DFT results

Crystal  Symmetry  Theory  Remark  Result
mercury beryllium telluride HgBeTe2  P-4m2, tetragonal  r²SCAN+rVV10 and r²SCAN  signs depend on the cell's orientation  e$_{15}$ component of the piezoelectric stress tensor -0.18 C m⁻²; e$_{31}$ component of the piezoelectric stress tensor -0.08 C m⁻²
monoclinic ZnIn$_2$Te$_2$Se$_2$  C2  r²SCAN+rVV10 and r²SCAN  signs depend on the cell's orientation  e$_{14}$ component of the piezoelectric stress tensor 0.03 C m⁻²; e$_{16}$ component of the piezoelectric stress tensor 0.21 C m⁻²; e$_{21}$ component of the piezoelectric stress tensor 0.18 C m⁻²; e$_{22}$ component of the piezoelectric stress tensor 0.02 C m⁻²; e$_{23}$ component of the piezoelectric stress tensor -0.19 C m⁻²; e$_{25}$ component of the piezoelectric stress tensor 0.03 C m⁻²